Computed values

* pristine Pt(111), reaction Mo(CO)6 → Mo(CO)5* + CO*, 1.07 nm² supercell: r2SCAN+rVV10 (remark: not checked against measurements; its electronic state is in doubt) reaction energy to the adsorbed products relative to the separated reactants (annealed surface) -3.94 eV